Computed values

r2SCAN predicts that an In atom (bonded to 5 O; to 6 O without the defect; 2.69 Å from the defect) at an O vacancy holding one H (charge +1; as H on metal; the missing O was bonded to 3 In and 1 Zn; nearest metals Zn at 2.0 Å, In at 2.0 Å, In at 2.7 Å, In at 3.1 Å and Ga at 3.3 Å) in amorphous InGaZnO4 (cooled at 3 K/ps) (remark: not checked against measurements; a learned potential made the glass; without the cell's charged background, about 0.2 eV higher per unit of positive charge; with the core hole its sign may differ) has an initial-state ΔBE(In 1s) vs. the In mean in the defect-free film of 0.38 eV and a defect-induced initial-state shift in the In 1s binding energy of the same atom of 0.01 eV.
r2SCAN predicts that defect complex of N_O and H near the interface of amorphous HfO₂ on amorphous InGaZn₄O₇ (within non-crystalline InGaZn₄O₇, 6.7 Å from interface no. 1) (remark: one site in one model; includes a wider rearrangement of the stack; not checked against measurements) has an energy to release H to an interstitial site 5.8 Å into amorphous InGaZn₄O₇, Fermi level at mid-gap of amorphous InGaZn₄O₇ of 0.89 eV.
RPBE-D3//r²SCAN+rVV10 predicts that pyrrole adsorbed on amorphous SiO2 with 4.1 OH per nm² (adsorbed without dissociation, 0.69/nm²) (remark: the same calculation in r2SCAN+rVV10 missed its lab check; one small patch, and a learned potential made the glass; the surface is metastable, as it has a lower form) has an electronic adsorption energy ΔE_ads, exothermic negative of -0.80 eV.
r²SCAN on HSE06 geometries predicts that a manganese substitutional on silicon (MnSi) in beta-silicon nitride (charge +1, spin 1, about Cs symmetry, nucleus: Si with 4 N at 1.72 to 1.76 Å, 3.09 Å from the atom with the most spin, mean of 2 alike) (remark: the isotropic part lacks core polarization) has an isotropic part of the ²⁹Si hyperfine tensor of -7.93 MHz and an anisotropic HF interaction constant b for ²⁹Si (defined by A∥ = a + 2b) of -0.96 MHz.
HSE06 ΔSCF on r²SCAN geometries predicts that the tin-vacancy pair (SnGa–VO) in monoclinic gallium oxide (charge +1, on the O site with 3 Ga at 1.84 to 1.94 Å and the Ga site with 4 O at 1.84 to 1.87 Å, atom: Ga with 5 O at 1.91 to 2.03 Å, 2.1 Å from the defect) (remark: such values missed their lab check, which had only other elements) has a gallium 2p core-electron binding energy minus its value at the same site in the defect-free lattice of 0.69 eV and a ΔEB(Ga 2p) relative to the perfect-crystal Ga site average of 0.65 eV.
r²SCAN+rVV10 on r²SCAN geometries gives an extra Mg atom in densified amorphous SiO₂ (total charge +2, EF halfway between the band edges, sample mean over cells with the metal at each cell's lowest-energy site) (remark: not checked against measurements; the glass is a bond-switching model) a solution energy with bulk magnesium as the reference state of -0.77 eV and a solution energy relative to an isolated Mg atom of -2.59 eV.
HSE06 gives the rutile TiO₂ (101)[010] symmetric tilt grain boundary (remark: not checked against measurements; may depend on the cell's size; a lower structure may exist) a σGB (grain boundary energy) of 0.058 J m-2.
rev-vdW-DF2 predicts that Mn_4 supported on single-layer h-BN (adsorption only, no surface reaction) (remark: the same calculation in r2SCAN+rVV10 missed its lab check; the flat form may be barely stable, or a saddle; its magnetic state differs between methods) has an energy of the heaped or upright form less the flat-lying form of 0.03 eV.